DFT results

compound & symmetry & case & theory & remark & formation energy [eV/atom] \\
\hline
Al$_3$NAsSb & P3m1, trigonal & - & GGA-PBEsol & - & -0.19 \\
Zr2S3Te & P3m1 & - & r2SCAN+rVV10 & doubtful: it includes the strain energy of another functional's geometry & -1.45 \\
Nb$_2$TiN$_3$ & I4/mmm, tetragonal & - & r²SCAN & - & -1.43 \\
AlGa$_2$In$_3$N$_6$ & Cm, monoclinic & - & PBE+D3 & doubtful: it includes the strain energy of another functional's geometry & -0.46 \\
ZnCuS$_2$ & Pmc2$_1$, orthorhombic & - & GGA-PBE & - & -0.43 \\
Co3NiIn2 & Amm2 & - & GGA-PBE & doubtful: it includes the strain energy of another functional's geometry & 0.17 \\
PtWSe4 & P2/m & - & vdW-DF2 & - & -0.18 \\
ordered Ta$_{0.25}$Nb$_{0.75}$P & P1, triclinic & ordered P1 structure with 44% unlike-atom pairs & GGA-PBE & - & -1.02 \\